DFT results

graphite (C) (P6$_3$/mmc), +1% biaxial strain parallel to (0001) | r2SCAN+rVV10 | energy relative to the unstrained structure: 6.644 meV per atom | ⟨σ$_∥$⟩ (tension positive): 12.31 GPa
alpha-B (R-3m), -2.4% biaxial strain in the (10-10) plane, other dimensions held | PET-OMAD-S (machine-learned potential) | energy relative to the unstrained structure: 15.17 meV per atom | ⟨σ$_∥$⟩ (tension positive): -14.81 GPa
wurtzite AlN (P63mc), +2.4% uniaxial strain along [1-100], other dimensions held | MACE-MPA-0+D3(BJ) (machine-learned potential) | energy relative to the unstrained structure: 6.775 meV per atom | uniaxial stress (+ tensile, − compressive): 8.571 GPa
δ-TiN, +1.6% [111] uniaxial strain | PET-OMAD-S (machine-learned potential) | energy relative to the unstrained structure: 2.595 meV per atom | uniaxial stress (+ tensile, − compressive): 5.550 GPa
rock-salt BaS (Fm-3m), +1.5% biaxial strain in the (111) plane | DFT-PBE | energy relative to the unstrained structure: 3.054 meV per atom | ⟨σ$_∥$⟩ (tension positive): 1.019 GPa
Ge1 Mg1 N2 (R3m), -1.2% biaxial strain parallel to (0001) | DFT-PBE | energy relative to the unstrained structure: 3.850 meV per atom | ⟨σ$_∥$⟩ (tension positive): -3.953 GPa
β-cristobalite SiO2 (I-42d), -3% biaxial strain in the (110) plane | non-SCC DFTB (tight binding) | energy relative to the unstrained structure: 8.144 meV per atom | ⟨σ$_∥$⟩ (tension positive): -3.183 GPa
wurtzite ZnO, -1.5% biaxial strain parallel to (0001) | PET-MAD-S 1.6 (machine-learned potential) | energy relative to the unstrained structure: 3.766 meV per atom | ⟨σ$_∥$⟩ (tension positive): -3.436 GPa